Simulation summary

bare TiN(100) surface, reaction Mo(CO)6 → Mo(CO)5* + CO* at a full inhibitor layer of bis(dimethylamino)dimethylsilane (bound by SiMe2(NMe2)2 → SiC4H12N* + C2H6N*; 1.1 per nm²), 1.78 nm² surface unit cell, gas-phase pressure of 10 Pa
functional: transition-state theory on optB88-vdW//r2SCAN+rVV10
remark: not checked against measurements; no saddle was found; the product can fall back, so it assumes a further step that takes 1 s; the products lie above the transition state; with estimated vibrations
log10(r_net / s⁻¹) per site at 150 °C, competing reactions neglected: -11.3
log10(r_net / s⁻¹) per site at 250 °C, competing reactions neglected: -12.1
log10(r_net / s⁻¹) per site at 350 °C, competing reactions neglected: -12.7

clean copper (111) surface, reaction HfCl4 → HfCl3* + Cl* at a full inhibitor layer of thiophene (bound by thiophene → C4H3S* + ½ H2; 4.7 per nm²), 1.48 nm² surface unit cell, gas-phase pressure of 10 Pa
functional: transition-state theory on r2SCAN+rVV10
remark: not checked against measurements; the inhibitors move aside, over an unknown barrier; the product can fall back, so it assumes a further step that takes 1 s; with estimated vibrations
log10(r_net / s⁻¹) per site at 150 °C, competing reactions neglected: -20.1
log10(r_net / s⁻¹) per site at 250 °C, competing reactions neglected: -18.6
log10(r_net / s⁻¹) per site at 350 °C, competing reactions neglected: -17.5

amorphous HfO2 with 6.7 OH per nm², reaction [C6H6N]* + HfCpCl3 → Cl* + [C6H6N]Hf(C5H5)Cl2 (HfCpCl3 = trichloro(cyclopentadienyl)hafnium) at a full inhibitor layer of aniline (bound by aniline + OH* → C6H6N* + H2O; 4.2 per nm²), 1.19 nm² cell, gas at 10 Pa
functional: transition-state theory on rev-vdW-DF2//r2SCAN+rVV10
remark: not checked against measurements; one patch of a glass that a learned potential made; with estimated vibrations
log10(r_net / s⁻¹) per site at 150 °C, competing reactions neglected: -14.4
log10(r_net / s⁻¹) per site at 250 °C, competing reactions neglected: -12.2
log10(r_net / s⁻¹) per site at 350 °C, competing reactions neglected: -10.6

bare Ru(0001), reaction Hf(NMe2)4 → Hf(NMe2)3* + NMe2* (Hf(NMe2)4 = tetrakis(dimethylamido)hafnium) at a full inhibitor layer of butyltrihydroxysilane (bound by Si(nBu)(OH)3 → SiC4H11O3* + ½ H2; 5.1 per nm²), less one molecule per cell,, 1.57 nm² cell, gas at 10 Pa
functional: transition-state theory on r2SCAN+rVV10
remark: not checked against measurements; from a constrained structure, not a true saddle; the final products' energy is unknown; the reference layer relaxed to a lower form; with estimated vibrations
log10(r_net / s⁻¹) per site at 150 °C, competing reactions neglected: -41.3
log10(r_net / s⁻¹) per site at 250 °C, competing reactions neglected: -34.7
log10(r_net / s⁻¹) per site at 350 °C, competing reactions neglected: -30.2

amorphous SiO2 surface with an OH density of 4.1 nm⁻², reaction O-[C6H15Si]* + Ru(EtCp)2 → O-Ru(EtCp)* + [C6H15Si]EtCp (Ru(EtCp)2 = bis(ethylcyclopentadienyl)ruthenium) at a full inhibitor layer of (tert-butyl)(dimethylamino)dimethylsilane (bound by SiMe2(tBu)(NMe2) + H* → SiC6H15* + C2H7N; 2.1 per nm²), 1.45 nm² surface unit cell, gas-phase pressure of 10 Pa
functional: transition-state theory on rev-vdW-DF2//r2SCAN+rVV10
remark: not checked against measurements; from a constrained structure, not a true saddle; one patch of a glass that a learned potential made; the final products' energy is unknown; the slab has a lower form; with estimated vibrations
log10(r_net / s⁻¹) per site at 150 °C, competing reactions neglected: -68.7
log10(r_net / s⁻¹) per site at 250 °C, competing reactions neglected: -56.2
log10(r_net / s⁻¹) per site at 350 °C, competing reactions neglected: -47.7

clean tungsten (110) surface, reaction MoOCl4 → MoOCl3* + Cl* at a full inhibitor layer of aniline (bound by aniline → C6H6N* + ½ H2; 2.7 per nm²), less one molecule per cell,, 1.48 nm² surface unit cell, gas-phase pressure of 10 Pa
functional: transition-state theory on optB88-vdW//r2SCAN+rVV10
remark: not checked against measurements; from a constrained structure, not a true saddle; the product can fall back, so it assumes a further step that takes 1 s; with estimated vibrations
log10(r_net / s⁻¹) per site at 250 °C, competing reactions neglected: -1.1
log10(r_net / s⁻¹) per site at 400 °C, competing reactions neglected: -0.9
log10(r_net / s⁻¹) per site at 550 °C, competing reactions neglected: -0.7

clean molybdenum (110) surface, reaction C2H5S* → C2H5* + S* at a full inhibitor layer of diethyl disulfide (bound by Et2S2 → 2 C2H5S*; 2.6 per nm²), A = 1.54 nm² per cell
functional: transition-state theory on optB88-vdW//r2SCAN+rVV10
remark: r2SCAN+rVV10 missed its lab check on layers' densities and losses; the loss may only thin the layer; the product can fall back, so it assumes a further step that takes 1 s; the products may lie far above their lowest places; with estimated vibrations
log10(r_net / s⁻¹) per site at 150 °C, competing reactions neglected: 7.6
log10(r_net / s⁻¹) per site at 250 °C, competing reactions neglected: 6.2
log10(r_net / s⁻¹) per site at 350 °C, competing reactions neglected: 5.2
log10(r_net / s⁻¹) per site at 450 °C, competing reactions neglected: 4.4

amorphous Si3N4 with surface densities of 4.3 NH2 and 4.3 NH per nm², reaction C11H19O2* + H2O → Hthd + OH* at a full inhibitor layer of 2,2,6,6-tetramethyl-3,5-heptanedione (enol) (bound by Hthd + NH2* → C11H19O2* + NH3; 1.7 per nm²), 1.16 nm² surface unit cell, gas-phase pressure of 10 Pa
functional: transition-state theory on HSE06-D3(BJ)//r2SCAN+rVV10
remark: r2SCAN+rVV10 missed its lab check on layers' densities and losses; crowded by its periodic images; its edge-sharing tetrahedra may be unusually reactive; one patch of a glass that a learned potential made; the slab has a lower form
log10(r_net / s⁻¹) per site at 150 °C, competing reactions neglected: -8.0
log10(r_net / s⁻¹) per site at 250 °C, competing reactions neglected: -6.6
log10(r_net / s⁻¹) per site at 350 °C, competing reactions neglected: -5.7
log10(r_net / s⁻¹) per site at 450 °C, competing reactions neglected: -5.0

dimerized Si(100)-(2×1) slab bearing one NH2 per dimer along one side of the row and one H per dimer along the other, reaction MoCl5 → MoCl5* (in which the surface's Si-Si bond parts), 1.18 nm² surface unit cell, gas-phase pressure of 10 Pa
functional: transition-state theory on r2SCAN+rVV10
remark: this method missed its lab check on sticking probabilities; includes a rearrangement of the surface; other bonds change too; the adsorbed molecule has a nearly broken bond; the product can fall back, so it assumes a further step that takes 1 s; with estimated vibrations
log10(r_net / s⁻¹) per site at 150 °C, competing reactions neglected: -7.8
log10(r_net / s⁻¹) per site at 250 °C, competing reactions neglected: -6.4
log10(r_net / s⁻¹) per site at 350 °C, competing reactions neglected: -5.6
log10(r_net / s⁻¹) per site at 450 °C, competing reactions neglected: -5.0

clean cobalt (0001) surface, reaction CoCp(CO)2 → Co(CO)2* + C5H5* (CoCp(CO)2 = dicarbonyl(cyclopentadienyl)cobalt), 0.84 nm² surface unit cell, gas-phase pressure of 10 Pa
functional: transition-state theory on rev-vdW-DF2//r2SCAN+rVV10
remark: this method missed its lab check on sticking probabilities; a higher saddle may lie on the way; a lower path may exist; a structure isn't fully relaxed; an unconfirmed saddle; other bonds change too; the product can fall back, so it assumes a further step that takes 1 s; with estimated vibrations
log10(r_net / s⁻¹) per site at 150 °C, competing reactions neglected: 1.9
log10(r_net / s⁻¹) per site at 250 °C, competing reactions neglected: 1.6
log10(r_net / s⁻¹) per site at 350 °C, competing reactions neglected: 1.4
log10(r_net / s⁻¹) per site at 450 °C, competing reactions neglected: 1.3